Calculated properties

According to r2SCAN+rVV10, Sn3Zr5P in P63/mcm, hexagonal has a density of states within about 0.4 eV of the Fermi energy of 0.480 states/eV per atom.

At the vdW-DF-cx level, AlZn2Nb in P4/mmm, tetragonal shows a density of states within about 0.4 eV of the Fermi energy of 0.247 states/eV per atom.

According to GGA-PBEsol, Al2Zr9Sc in P4/mmm, tetragonal has a density of states within about 0.4 eV of the Fermi energy of 1.079 states/eV per atom.

According to GGA-PBEsol, Zr7ScPb8 in Cm has a density of states within about 0.4 eV of the Fermi energy of 0.472 states/eV per atom and an enthalpy of mixing ΔH_mix from the Pnma end members ScPb and ZrPb of -0.774 meV per atom.

At the r²SCAN level, A15 AuZr3 shows a density of states within about 0.4 eV of the Fermi energy of 0.947 states/eV per atom.

According to GGA-PBEsol, a Zn_Fe center in Fe3Mg2P in R-3m, rhombohedral (substituted fraction x = 1/12) (remark: not the ground state) has a density of states within about 0.4 eV of the Fermi energy of 0.727 states/eV per atom, a spin polarization near the Fermi level of -32.77 %, a total magnetic moment per cell of 16.65 μ_B and a maximum local spin moment of 1.737 μ_B.

According to HSE06+D3(BJ), Nb3Te2 in I4/mmm, tetragonal has a density of states within about 0.4 eV of the Fermi energy of 0.395 states/eV per atom.

At the optB88-vdW level, La2HfRuAs2O2 in P-4m2 shows a density of states within about 0.4 eV of the Fermi energy of 0.277 states/eV per atom.

At the GGA-PBEsol level, NiAlSn in F-43m shows a density of states within about 0.4 eV of the Fermi energy of 0.327 states/eV per atom.

At the SOGGA11 level, ScZr3Mg3 in Cmcm, orthorhombic shows a density of states within about 0.4 eV of the Fermi energy of 0.761 states/eV per atom and an enthalpy of mixing ΔH_mix from the I4/mmm end members Mg3Zr4 and Mg3Sc4 of -8.669 meV per atom.

According to HISS, a Bi_Co center in D019 Co3Mo (substituted fraction x = 1/18) has a density of states within about 0.4 eV of the Fermi energy of 0.365 states/eV per atom, a spin polarization near the Fermi level of 17.25 %, a total magnetic moment per cell of 32.37 μ_B and a maximum local spin moment of 2.197 μ_B.

According to MS-PBEl, a Te_Se center in Ti3NSe in Cmcm, orthorhombic (substituted fraction x = 1/6) has a density of states within about 0.4 eV of the Fermi energy of 0.608 states/eV per atom.